compound  system  method  remark  electron–dopant coupling strength (RMS matrix element × cell volume, Δk = 0.60 Å⁻¹, 1.09 eV from the CB edge) [eV Å³]
InGaZnO₄ (space group R3m) with 6.25% La substitution on the Ga sublattice (7.7×10²⁰ cm⁻³)  host crystal with unmixed Ga and Zn layers at its undoped r2SCAN lattice constants, regularly spaced neutral dopants, without spin-orbit effects  DFT (r2SCAN)  not checked against measurements  45